Q: What does r2SCAN give for a dilute Pt solute in FeCo8 (space group I4/mmm)?
A: The solution energy of Pt is -0.49 eV, the dissolution energy of platinum at saturation is -0.02 eV and the relaxation volume of the Pt solute is 4.7 Å3.

Task: estimate the r2SCAN result for a dilute Pt dopant in CrB-type BW.
Answer: solution energy of Pt 1.52 eV, dissolution energy of platinum at saturation 1.87 eV and relaxation volume of the Pt solute 1.2 Å3